Calculated properties

| Compound | Symmetry | System | Functional | Remark | On-site force constant (stiffest axis, with all other atoms held) [eV/Å²] | On-site force constant (middle axis, with all other atoms held) [eV/Å²] | On-site force constant (softest axis, with all other atoms held) [eV/Å²] |
|---|---|---|---|---|---|---|---|
| c-boron nitride | - | C–vacancy complex (C_B–V_B), charge +1, Cs symmetry, atom: the defect's C, with 4 N as neighbours | r2SCAN | - | 40.3 | 39.7 | 34.1 |
| indium phosphide | - | Be–Mg complex (Be_In–Mg_In), charge 0, Cs symmetry, atom: the defect's Mg, with 3 P as neighbours | r2SCAN | the defect has a further local mode, which wasn't calculated; further local modes may be missing | 8.62 | 7.60 | 1.64 |
| cubic yttrium oxide | Ia3̄ | Ge–Si complex (Ge_Y–Si_Y), charge +2, C1 symmetry, atom: the defect's Si, with 4 O as neighbours | r2SCAN | - | 36.7 | 36.1 | 31.7 |
| 2H-molybdenum disulfide | - | F–O complex (F_S–O_S), 2H polytype, at the measured lattice, charge +1, C3v symmetry, atom: the defect's O, with 3 Mo and 1 F as neighbours | r2SCAN | - | 15.9 | 14.2 | 14.1 |
| germanium | - | S–O complex (S_Ge–Oᵢ), at the measured lattice, charge +1, Cs symmetry, atom: the defect's O, with 2 Ge as neighbours | r2SCAN | the cell may be too small | 37.5 | 7.84 | 0.81 |
| aluminum nitride | - | B–vacancy complex (B_Al–V_Al), charge 0, C1 symmetry, atom: the defect's B, with 4 N as neighbours | r2SCAN | the ground state's spin is unsure | 20.1 | 16.0 | 12.9 |
| aluminum arsenide | - | Si–vacancy complex (Si_Al–V_Al), charge -2, Cs symmetry, atom: the defect's Si, with 4 As as neighbours | r2SCAN | - | 13.1 | 10.8 | 10.7 |
| monoclinic gallium oxide | - | C–Zn complex (C_O–Zn_Ga), charge 0, at a 3-fold site of O and a 4-fold site of Ga, C1 symmetry, atom: the defect's C, with 1 O, 2 Ga and 1 Zn as neighbours | r2SCAN | - | 23.5 | 22.2 | 12.6 |